Computed values

We ran ωB97M-V//ωB97X-D3(BJ) on the gas-phase dissociation SbCl2(SH)⁺ → SbCl(SH)⁺ + Cl (remark: not checked against measurements) and found that its ΔE_diss(0 K) is 1.51 eV. We ran r²SCAN on slip by 1/3[-1-123] on (11-22) in Sc [P63/mmc] (remark: not checked against measurements) and found that its γ_usf, relaxed parallel as well as perpendicular to the slip plane is 668 mJ/m² and its position of the unstable stacking fault as a fraction of the slip vector (normal and lateral relaxation) is 0.71.